First-principles data

Formula, Symmetry, System, Functional, Remark, Result
corundum vanadium trioxide, -, uniaxial strain ε = -1.2% along [0001], r2SCAN+rVV10, doubtful, electronic density of states near the Fermi level (within about 0.2 eV) 0.610 states/eV per atom; spin polarisation in the vicinity of the Fermi level 88.00 %
Ni2AlAs, "Pmc21, No. 26", -, PBE, -, electronic density of states near the Fermi level (within about 0.2 eV) 0.347 states/eV per atom
PbGe, "F-43m, No. 216", in the unit cell of SnGe, PBE, -, electronic density of states near the Fermi level (within about 0.2 eV) 0.139 states/eV per atom
PdPtNi2Si4, "Pm, No. 6", uniaxial strain ε = +1.5% along [010], r²SCAN, -, electronic density of states near the Fermi level (within about 0.2 eV) 0.240 states/eV per atom; E_strain 1.012 meV per atom; uniaxial stress (tension positive) 1.794 GPa
Ti2IrPtSi4, "Pm, No. 6", +3% (100) biaxial strain, PBE, -, electronic density of states near the Fermi level (within about 0.2 eV) 0.513 states/eV per atom
InAlSb2, "R-3m, No. 166", -, r2SCAN+D4, -, electronic density of states near the Fermi level (within about 0.2 eV) 0.582 states/eV per atom; mean carrier speed at the Fermi energy 7.597 10⁵ m/s
MoZr4N5, "Immm, No. 71", -, vdW-DF-cx, -, electronic density of states near the Fermi level (within about 0.2 eV) 0.441 states/eV per atom
Sc6FeTe2, "P-62m, No. 189", -, PBEsol, -, electronic density of states near the Fermi level (within about 0.2 eV) 1.077 states/eV per atom
Li2MgSnGe2, "R3m, No. 160", "+1.6% biaxial strain in (0001), no Poisson relaxation", PBE, -, electronic density of states near the Fermi level (within about 0.2 eV) 0.174 states/eV per atom; E_strain 3.182 meV per atom; mean in-plane stress (negative in compression) 1.533 GPa
Zn5S2Se2Te, I4mm, -, PBEsol, -, electronic density of states near the Fermi level (within about 0.2 eV) 0.135 states/eV per atom
Ti4CN3, "Cmmm, No. 65", -, LDA, -, electronic density of states near the Fermi level (within about 0.2 eV) 0.347 states/eV per atom
rhombohedral antimony, -, +2.4% (0001) biaxial strain, PBE, "doubtful: the k-mesh, or the interpolation on it, may be too coarse", electronic density of states near the Fermi level (within about 0.2 eV) 0.091 states/eV per atom
TiMnGa2, Cmmm, +2.25% biaxial strain in the (001) plane, r²SCAN, -, electronic density of states near the Fermi level (within about 0.2 eV) 0.604 states/eV per atom; spin polarisation in the vicinity of the Fermi level 5.13 %; highest spin magnetic moment among all atomic sites 3.322 μB
MnCoNi2, Pmmm, -2.4% biaxial strain in the (001) plane, LDA, not the ground state, electronic density of states near the Fermi level (within about 0.2 eV) 1.665 states/eV per atom; mean carrier speed at the Fermi energy 1.942 10⁵ m/s; spin polarisation in the vicinity of the Fermi level -17.72 %; highest spin magnetic moment among all atomic sites 0.936 μB
C15 NbCo2, -, +2% (001) biaxial strain, RPBE, -, electronic density of states near the Fermi level (within about 0.2 eV) 1.700 states/eV per atom
simple cubic silicon, -, -, PBEsol, -, electronic density of states near the Fermi level (within about 0.2 eV) 0.425 states/eV per atom; mean carrier speed at the Fermi energy 13.19 10⁵ m/s
AlB3N2Sb2, "Pmm2, No. 25", -, r2SCAN+rVV10, -, electronic density of states near the Fermi level (within about 0.2 eV) 0.283 states/eV per atom
SrSc2NbO6, "R32, No. 155", -, r²SCAN, -, electronic density of states near the Fermi level (within about 0.2 eV) 0.419 states/eV per atom
γ-TiCu, "P4/nmm, No. 129", P = 6 GPa, PBE, -, electronic density of states near the Fermi level (within about 0.2 eV) 0.596 states/eV per atom; mean carrier speed at the Fermi energy 3.953 10⁵ m/s
Pt2Ni2GeSi3, "Pm, No. 6", -1.6% (001) biaxial strain, optB88-vdW, -, electronic density of states near the Fermi level (within about 0.2 eV) 0.257 states/eV per atom
Au2PbP2, "Cmcm, No. 63", +0.75% (010) biaxial strain, r²SCAN, -, electronic density of states near the Fermi level (within about 0.2 eV) 0.336 states/eV per atom
PdPtCo2O4, P2/m, +1.5% biaxial strain in the (010) plane, PBE, -, electronic density of states near the Fermi level (within about 0.2 eV) 0.223 states/eV per atom; E_strain 6.532 meV per atom; mean in-plane stress (negative in compression) 6.680 GPa
PdAuAg2, "Pmm2, No. 25", -, r2SCAN+rVV10, "doubtful: the k-mesh, or the interpolation on it, may be too coarse", electronic density of states near the Fermi level (within about 0.2 eV) 0.291 states/eV per atom; mean carrier speed at the Fermi energy 9.661 10⁵ m/s
HfNbSe4, -, sheet, PBEsol+SOC, doubtful, electronic density of states near the Fermi level (within about 0.2 eV) 0.428 states/eV per atom
TaWMo2C4, "P-6m2, No. 187", -, LDA (VWN), -, electronic density of states near the Fermi level (within about 0.2 eV) 0.304 states/eV per atom
tin triphosphide, "R-3m, No. 166", uniaxial strain ε = +1.5% along [0001], PBE, -, electronic density of states near the Fermi level (within about 0.2 eV) 0.234 states/eV per atom; E_strain 0.517 meV per atom; uniaxial stress (tension positive) 0.473 GPa
TaNbN, "Cm, No. 8", +4.5% (001) biaxial strain, LDA, -, electronic density of states near the Fermi level (within about 0.2 eV) 0.422 states/eV per atom
AuNi2, "Immm, No. 71", -, PBEsol, -, electronic density of states near the Fermi level (within about 0.2 eV) 1.626 states/eV per atom; mean carrier speed at the Fermi energy 2.218 10⁵ m/s; spin polarisation in the vicinity of the Fermi level -74.15 %; highest spin magnetic moment among all atomic sites 0.475 μB; unscreened plasma energy averaged over polarisation directions 5.588 eV; ρ0λ averaged over transport directions 6.118 10⁻¹⁶ Ω m²
HfVB2, "Pmn21, No. 31", -, PBEsol, -, electronic density of states near the Fermi level (within about 0.2 eV) 0.409 states/eV per atom
Ni6InAs, P4/mmm, -, PBE, doubtful, electronic density of states near the Fermi level (within about 0.2 eV) 0.633 states/eV per atom
HfVTiO6, "P3m1, No. 156", -, LDA, -, electronic density of states near the Fermi level (within about 0.2 eV) 0.315 states/eV per atom; spin polarisation in the vicinity of the Fermi level 100 %; highest spin magnetic moment among all atomic sites 0.993 μB
Pt3NiGe2Si2, "Pm, No. 6", "[010], [100] shear strain component = +4.5%", WC, -, electronic density of states near the Fermi level (within about 0.2 eV) 0.285 states/eV per atom